| Formula | Symmetry | System | Theory | Remark | Result |
|---|---|---|---|---|---|
| ZnSiN2 | R3m | (11-20) surface, 4.6 Å film | GGA-PBE | - | average distance from each atom to its closest neighbor 1.753 Å; z_max − z_min of the slab's atomic positions 3.657 Å; shortest interatomic contact 1.644 Å |
| BiSb3SeTe5 | Cm | (010) surface, 8.5 Å film | GGA-PBE | - | average distance from each atom to its closest neighbor 2.788 Å; z_max − z_min of the slab's atomic positions 9.378 Å; shortest interatomic contact 2.579 Å |
| CeFeSi | - | (100) surface slab, thickness ≈ 8 Å, indices referred to the ordered cell, Al substituted for the outermost Si | GGA-PBEsol | - | average distance from each atom to its closest neighbor 2.426 Å; distance between the outermost atomic planes 6.772 Å; nearest-neighbour distance from a substitution site to the rest of the slab 2.460 Å |
| CuGaSTe | Pm, monoclinic | 2D form, layer number N = 1 | PBE+D3(BJ) | - | average distance from each atom to its closest neighbor 2.372 Å; distance between the outermost atomic planes 6.129 Å; lattice parameter along the a axis 3.501 Å; b-axis lattice constant 6.302 Å |
| HfZrCN | P4/mmm | (110) surface, 9.2 Å film | GGA-PBEsol | - | average distance from each atom to its closest neighbor 2.207 Å; z_max − z_min of the slab's atomic positions 7.019 Å; shortest interatomic contact 2.104 Å |
| (010)-oriented Mg₂CdZnO₄ surface | Cm, monoclinic | thickness t = 5.1 Å | GGA-PBE | - | average distance from each atom to its closest neighbor 1.954 Å; z_max − z_min of the slab's atomic positions 3.613 Å; shortest interatomic contact 1.887 Å |
| PbSnBr6 | R3 | sheet, 2 layers | PBE+D3(BJ) | - | average distance from each atom to its closest neighbor 2.695 Å; distance between the outermost atomic planes 9.195 Å; average layer-to-layer distance 6.049 Å |
| rock-salt CaO | Fm-3m | (110) surface, 6.8 Å film | GGA-PBE | - | average distance from each atom to its closest neighbor 2.242 Å; z_max − z_min of the slab's atomic positions 4.890 Å; shortest interatomic contact 2.240 Å |
| (0001)-oriented dhcp Co surface | - | thickness t = 14.1 Å | GGA-PBE | - | average distance from each atom to its closest neighbor 2.452 Å; z_max − z_min of the slab's atomic positions 12.06 Å; shortest interatomic contact 2.431 Å |
| (100)-oriented famatinite-type Cu₃SbSe₄ surface | - | thickness t = 11.5 Å | GGA-PBE | - | average distance from each atom to its closest neighbor 2.404 Å; z_max − z_min of the slab's atomic positions 10.96 Å; shortest interatomic contact 2.335 Å |
| RuCoZnGe | F-43m | (110) surface, 6.2 Å film | GGA-PBEsol | - | average distance from each atom to its closest neighbor 2.466 Å; z_max − z_min of the slab's atomic positions 4.621 Å; shortest interatomic contact 2.398 Å |
| GaTeCl | Pnnm, orthorhombic | 2D form, layer number N = 1 | PBE+D3(BJ) | - | average distance from each atom to its closest neighbor 2.346 Å; distance between the outermost atomic planes 5.243 Å; lattice parameter along the a axis 4.114 Å; b-axis lattice constant 5.777 Å |
| (100)-oriented PdNiSi₂ surface | Pmn2₁, orthorhombic | thickness t = 6.8 Å | GGA-PBE | - | average distance from each atom to its closest neighbor 2.303 Å; z_max − z_min of the slab's atomic positions 5.018 Å; shortest interatomic contact 2.229 Å |
| (0001)-oriented V₂Mn surface | P3̄m1, trigonal | thickness t = 5.2 Å | GGA-PBE | doubtful | average distance from each atom to its closest neighbor 2.404 Å; z_max − z_min of the slab's atomic positions 3.958 Å; shortest interatomic contact 2.314 Å |
| ScSbSe₂Te | R3m, rhombohedral | 2D form, 2 monolayers | PBE+D3(BJ) | - | average distance from each atom to its closest neighbor 2.798 Å; distance between the outermost atomic planes 16.34 Å; average layer-to-layer distance 9.662 Å |
| BaZn2P2 | I4/mmm | (101) surface, 7.6 Å film | GGA-PBEsol | - | average distance from each atom to its closest neighbor 2.546 Å; z_max − z_min of the slab's atomic positions 6.450 Å; shortest interatomic contact 2.310 Å |